Computed values

Compound & Symmetry & Method & Energy of the lowest d-d exciton by the Bethe-Salpeter equation [eV] \\
\hline
Na5RuO4 & C2/m, No. 12 & the spin-polarised Bethe-Salpeter equation (on G0W0's levels from HSE06) & 1.56 \\
VAs2O6 & P-31m, No. 162 & the spin-polarised Bethe-Salpeter equation (on G0W0's levels from HSE06) & 1.02 \\